{"compound": "RuNi (11-20)", "space_group": "R-3m, #166", "system": "film 7.8 angstroms in thickness", "method": "PBEsol", "near-Fermi-level density of states (DOS, window half-width ≈ 0.2 eV) [states/eV per atom]": 1.807}
{"compound": "AlRhCo2 (110)", "space_group": "Pmmm, #47", "system": "film 4.2 angstroms in thickness", "method": "PBEsol", "near-Fermi-level density of states (DOS, window half-width ≈ 0.2 eV) [states/eV per atom]": 1.028, "spin polarisation near the Fermi level [%]": -54.09, "largest local magnetic moment (spin contribution) [μB]": 1.561}
{"compound": "bcc Mo (111)", "system": "film 4.6 angstroms in thickness", "method": "LDA (VWN)", "remark": "doubtful", "near-Fermi-level density of states (DOS, window half-width ≈ 0.2 eV) [states/eV per atom]": 0.710}
{"compound": "BaSi (100)", "space_group": "Cmcm, #63", "system": "film 9.9 angstroms in thickness", "method": "optB88-vdW", "near-Fermi-level density of states (DOS, window half-width ≈ 0.2 eV) [states/eV per atom]": 0.688}
{"compound": "bcc Nb (111)", "system": "film 4.7 angstroms in thickness", "method": "PBE", "near-Fermi-level density of states (DOS, window half-width ≈ 0.2 eV) [states/eV per atom]": 0.877}
{"compound": "VPBr", "space_group": "P63mc", "system": "sheet, 4 layers", "method": "r²SCAN+rVV10", "near-Fermi-level density of states (DOS, window half-width ≈ 0.2 eV) [states/eV per atom]": 0.529, "spin polarisation near the Fermi level [%]": -43.31, "largest local magnetic moment (spin contribution) [μB]": 0.730}
{"compound": "2H-Ag (11-20)", "system": "film 5.9 angstroms in thickness", "method": "LDA", "remark": "doubtful", "near-Fermi-level density of states (DOS, window half-width ≈ 0.2 eV) [states/eV per atom]": 0.439}
{"compound": "Li2AgCd", "space_group": "F-43m, #216", "method": "r²SCAN+D3(BJ)", "near-Fermi-level density of states (DOS, window half-width ≈ 0.2 eV) [states/eV per atom]": 0.345, "average electron speed at the Fermi level [10⁵ m/s]": 9.772}
{"compound": "NbNiSi", "space_group": "F-43m, #216", "method": "PBEsol", "near-Fermi-level density of states (DOS, window half-width ≈ 0.2 eV) [states/eV per atom]": 0.919, "average electron speed at the Fermi level [10⁵ m/s]": 3.162}
{"compound": "Cu (110)", "space_group": "Fm-3m, #225", "system": "film 8.8 angstroms in thickness", "method": "PBEsol", "near-Fermi-level density of states (DOS, window half-width ≈ 0.2 eV) [states/eV per atom]": 0.288}
{"compound": "Ir4Pt (110)", "space_group": "I4/m, #87", "system": "film 4.3 angstroms in thickness", "method": "LDA", "near-Fermi-level density of states (DOS, window half-width ≈ 0.2 eV) [states/eV per atom]": 1.731}
{"compound": "C38-type MnAlGe (001)", "system": "film 5.8 angstroms in thickness", "method": "PBEsol", "remark": "doubtful", "near-Fermi-level density of states (DOS, window half-width ≈ 0.2 eV) [states/eV per atom]": 0.434, "spin polarisation near the Fermi level [%]": 23.08}